DFT results

[hybrid DFT (HSE06)] Cs2KGaF6 in Fm-3m: calculated lowest direct band-gap energy E_dir = 8.667 eV